First-principles data

Ti-doped t-Hf0.5Zr0.5O2 (P42/nmc, 12.5% Ti on cation sites), polar-phase (111) in-plane lattice, ε_∥ = 0%, this phase in its lowest-energy epitaxial orientation, single quasirandom Hf14Zr14Ti4O64 supercell by r²SCAN+rVV10 (remark: the tetragonal cell is distorted, and is tetragonal only on average) → mean Born effective charge of Ti 5.32 e, mean Born effective charge of Hf 5.33 e, mean Born effective charge of Zr 5.40 e, mean Born effective charge of O -2.68 e